DFT results

amorphous indium gallium zinc oxide with an atomic ratio of In:Ga:Zn = 10:1:1, In atom (bonded to 6 O; to 5 O without the defect; 3.64 Å from the defect) at an O vacancy (charge 0; the missing O was bonded to 3 In; nearest metals In at 1.3 Å, In at 1.9 Å, In at 2.5 Å, In at 3.6 Å and In at 3.6 Å); LAK on r2SCAN geometries (remark: such values missed their lab check, which had only other elements; a learned potential made the glass; includes a lasting rearrangement of the glass); indium-115 quadrupolar coupling C_Q -269 MHz
non-crystalline InGaZnO4 formed by cooling at 3 kelvin per picosecond, In atom (bonded to 6 O; 3.57 Å from the defect) at an O vacancy (charge 0; the missing O was bonded to 2 In and 1 Ga; nearest metals Ga at 1.6 Å, In at 1.8 Å, In at 2.4 Å, Ga at 3.3 Å and Zn at 3.4 Å); r2SCAN meta-GGA (remark: such values missed their lab check, which had only other elements; a learned potential made the glass); indium-115 quadrupolar coupling C_Q 196 MHz; EFG asymmetry parameter η 0.51
amorphous In-Ga-Zn oxide (In:Ga:Zn = 5:1:3), In atom (bonded to 5 O and 1 H; to 6 O without the defect; 1.89 Å from the defect) at an O vacancy holding one H (charge -1; as H on metal; the missing O was bonded to 2 In, 1 Ga and 1 Zn; nearest metals In at 1.8 Å, In at 1.9 Å, In at 2.7 Å, In at 3.3 Å and Ga at 3.6 Å); LAK on r2SCAN geometries (remark: such values missed their lab check, which had only other elements; a learned potential made the glass; it may ionize in a larger cell; metals trap two of the electrons, and in HSE06 such forms are almost never as stable as charge +1); indium-115 quadrupolar coupling C_Q 184 MHz
amorphous In-Ga oxide (In:Ga = 1:1), In atom (bonded to 5 O; 2.57 Å from the defect) at interstitial H (charge -1; as a hydroxyl; nearest metals Ga at 2.5 Å, In at 2.6 Å, Ga at 2.8 Å, In at 3.2 Å and In at 3.3 Å); r2SCAN meta-GGA (remark: such values missed their lab check, which had only other elements; a learned potential made the glass; metals trap two of the electrons, and in HSE06 such forms are almost never as stable as charge +1); indium-115 quadrupolar coupling C_Q -145 MHz; EFG asymmetry parameter η 0.58
amorphous indium gallium zinc oxide with an atomic ratio of In:Ga:Zn = 3:2:1, In atom (bonded to 5 O at 2.00 to 2.20 Å), defect-free quenched configuration #1; r2SCAN with semicore states (remark: such values missed their lab check, which had only other elements; a learned potential made the glass); indium-115 quadrupolar coupling C_Q -153 MHz
amorphous indium gallium zinc oxide with an atomic ratio of In:Ga:Zn = 4:2:3, In atom (bonded to 5 O at 2.05 to 2.35 Å), defect-free quenched configuration #6; HSE06 on r2SCAN geometries (remark: such values missed their lab check, which had only other elements; a learned potential made the glass); indium-115 quadrupolar coupling C_Q -216 MHz